Formula	System	Method	Result
titanium atom in place of aluminum at the Σ5 [001](210) symmetric tilt grain boundary in L12 Al$_{3}$Sc	preferred segregation site, areal solute density 1/1.12 nm⁻²	r2SCAN	nearest Al neighbour distance from the Ti solute 2.74 Å; nearest Sc neighbour distance from the Ti solute 2.93 Å; on-site moment of the Ti solute by Hirshfeld population analysis 1.15 μ_B; Voronoi volume of the Ti solute 17.0 Å³
Ti substituting for Ir at the Σ5 (310)[001] symmetric tilt grain boundary in CsCl-type IrAl	most stable site, one solute atom per 0.85 nm²	r2SCAN	nearest Al neighbour distance from the Ti solute 2.71 Å; nearest Ir neighbour distance from the Ti solute 2.79 Å; Bader charge of solute Ti 1.20 e; on-site moment of the Ti solute by Hirshfeld population analysis 0.78 μ_B; Voronoi volume of the Ti solute 16.5 Å³